m-HfO₂, Pd dopant on a Hf site (Pd_Hf), charge -1, spin 1/2, about C1 symmetry, nucleus: O with 3 Hf at 2.14 to 2.29 Å and 1 Pd at 2.19 Å, 2.19 Å from the atom with the most spin by PBEsol on HSE06 geometries -> isotropic part of the ¹⁷O hyperfine tensor -11.5 MHz, anisotropic part b of the ¹⁷O hyperfine interaction (A∥ = a_iso + 2b) -2.85 MHz, C_Q(¹⁷O) -3.39 MHz, spin density integrated over the atom's Voronoi cell 0.015 electrons
α-Al₂O₃ (space group No. 167), Mo interstitial defect (Moᵢ), charge +1, spin 1/2, about Ci symmetry, nucleus: O with 4 Al at 1.88 to 2.14 Å and 1 Mo at 2.12 Å, 2.12 Å from the atom with the most spin, mean of 2 alike by HSE06 hybrid DFT -> isotropic part of the ¹⁷O hyperfine tensor 1.63 MHz, anisotropic part b of the ¹⁷O hyperfine interaction (A∥ = a_iso + 2b) -3.91 MHz, C_Q(¹⁷O) 1.69 MHz, asymmetry parameter of the electric-field-gradient (EFG) tensor 0.75, spin density integrated over the atom's Voronoi cell 0.034 electrons, integrated p spin density inside the atomic PAW sphere 0.009 electrons